First-principles data

fergusonite ytterbium orthoniobate, 600 K / r2SCAN / wavenumber below which modes carry 50% of the heat in a polycrystal with 100 nm grains: 81 1/cm / wavenumber below which modes carry 90% of the heat in a polycrystal with 100 nm grains: 408 1/cm
FrAuSiS₃ (space group C2/m), 300 K / r2SCAN+rVV10 / wavenumber below which modes carry 50% of the heat in a polycrystal with 100 nm grains: 30 1/cm / wavenumber below which modes carry 90% of the heat in a polycrystal with 100 nm grains: 276 1/cm
HfTaVO₆ (space group P4₂nm), 300 K / r2SCAN+U / wavenumber below which modes carry 50% of the heat in a polycrystal with 100 nm grains: 86 1/cm / wavenumber below which modes carry 90% of the heat in a polycrystal with 100 nm grains: 243 1/cm
Zn3Se2S (space group Cc), at 600 K / r2SCAN / wavenumber below which modes carry 50% of the heat in a polycrystal with 100 nm grains: 54 1/cm / wavenumber below which modes carry 90% of the heat in a polycrystal with 100 nm grains: 120 1/cm
Ca₂Sb (space group I4/mmm), 300 K / r2SCAN+rVV10 / wavenumber below which modes carry 50% of the heat in a polycrystal with 100 nm grains: 76 1/cm / wavenumber below which modes carry 90% of the heat in a polycrystal with 100 nm grains: 182 1/cm
Zr2O(AsO4)2 (space group C2/m), at 300 K / r2SCAN / wavenumber below which modes carry 50% of the heat in a polycrystal with 100 nm grains: 78 1/cm / wavenumber below which modes carry 90% of the heat in a polycrystal with 100 nm grains: 289 1/cm
Ca₃NiTiO₆ (space group R-3c), 300 K / r2SCAN+U / wavenumber below which modes carry 50% of the heat in a polycrystal with 100 nm grains: 75 1/cm / wavenumber below which modes carry 90% of the heat in a polycrystal with 100 nm grains: 255 1/cm
NdCrOS2 (space group C2/m), at 600 K / r2SCAN / wavenumber below which modes carry 50% of the heat in a polycrystal with 100 nm grains: 86 1/cm / wavenumber below which modes carry 90% of the heat in a polycrystal with 100 nm grains: 261 1/cm
Cu3VSe2S2 (space group Cmm2), at 600 K / r2SCAN / wavenumber below which modes carry 50% of the heat in a polycrystal with 100 nm grains: 49 1/cm / wavenumber below which modes carry 90% of the heat in a polycrystal with 100 nm grains: 78 1/cm
tantalum(III) nitride (space group I4₁md), 600 K / r2SCAN / wavenumber below which modes carry 50% of the heat in a polycrystal with 100 nm grains: 170 1/cm / wavenumber below which modes carry 90% of the heat in a polycrystal with 100 nm grains: 225 1/cm
CuRuF6 (space group P-1), at 300 K / r2SCAN / wavenumber below which modes carry 50% of the heat in a polycrystal with 100 nm grains: 69 1/cm / wavenumber below which modes carry 90% of the heat in a polycrystal with 100 nm grains: 214 1/cm
GaPSe₄ (space group I-4), 600 K / r2SCAN+rVV10 / wavenumber below which modes carry 50% of the heat in a polycrystal with 100 nm grains: 41 1/cm / wavenumber below which modes carry 90% of the heat in a polycrystal with 100 nm grains: 95 1/cm
Ca2GaSbO6 (space group P21/c), at 300 K / r2SCAN / wavenumber below which modes carry 50% of the heat in a polycrystal with 100 nm grains: 102 1/cm / wavenumber below which modes carry 90% of the heat in a polycrystal with 100 nm grains: 300 1/cm
barium hexafluorostannate (space group R-3), 300 K / r2SCAN / wavenumber below which modes carry 50% of the heat in a polycrystal with 100 nm grains: 65 1/cm / wavenumber below which modes carry 90% of the heat in a polycrystal with 100 nm grains: 241 1/cm
GdScS₃ (space group Pnma), 300 K / r2SCAN / wavenumber below which modes carry 50% of the heat in a polycrystal with 100 nm grains: 65 1/cm / wavenumber below which modes carry 90% of the heat in a polycrystal with 100 nm grains: 250 1/cm
PtSiSb (space group P2₁/c), 300 K / r2SCAN / wavenumber below which modes carry 50% of the heat in a polycrystal with 100 nm grains: 75 1/cm / wavenumber below which modes carry 90% of the heat in a polycrystal with 100 nm grains: 123 1/cm
NiSiO3 (space group C2/c), at 600 K / r2SCAN+U / wavenumber below which modes carry 50% of the heat in a polycrystal with 100 nm grains: 111 1/cm / wavenumber below which modes carry 90% of the heat in a polycrystal with 100 nm grains: 497 1/cm
BiSc₃S₆ (space group P2₁/m), 600 K / r2SCAN / wavenumber below which modes carry 50% of the heat in a polycrystal with 100 nm grains: 91 1/cm / wavenumber below which modes carry 90% of the heat in a polycrystal with 100 nm grains: 248 1/cm
Ba₃SrMg₄F₁₆ (space group Cm), 300 K / r2SCAN / wavenumber below which modes carry 50% of the heat in a polycrystal with 100 nm grains: 51 1/cm / wavenumber below which modes carry 90% of the heat in a polycrystal with 100 nm grains: 323 1/cm
Ba₂Mg₂As₂O (space group P6₃/mmc), 300 K / r2SCAN+rVV10 / wavenumber below which modes carry 50% of the heat in a polycrystal with 100 nm grains: 66 1/cm / wavenumber below which modes carry 90% of the heat in a polycrystal with 100 nm grains: 133 1/cm
Mn₂PS₆ (space group P-31m), 600 K / r2SCAN+rVV10 / wavenumber below which modes carry 50% of the heat in a polycrystal with 100 nm grains: 117 1/cm / wavenumber below which modes carry 90% of the heat in a polycrystal with 100 nm grains: 222 1/cm
Sr₆Se₅S (space group C2/m), 600 K / r2SCAN+rVV10 / wavenumber below which modes carry 50% of the heat in a polycrystal with 100 nm grains: 70 1/cm / wavenumber below which modes carry 90% of the heat in a polycrystal with 100 nm grains: 116 1/cm
LiGeBO₄ (space group I-4), 300 K / r2SCAN / wavenumber below which modes carry 50% of the heat in a polycrystal with 100 nm grains: 115 1/cm / wavenumber below which modes carry 90% of the heat in a polycrystal with 100 nm grains: 246 1/cm
BaLaMnNbO₆ (space group P1), 300 K / r2SCAN+U / wavenumber below which modes carry 50% of the heat in a polycrystal with 100 nm grains: 59 1/cm / wavenumber below which modes carry 90% of the heat in a polycrystal with 100 nm grains: 217 1/cm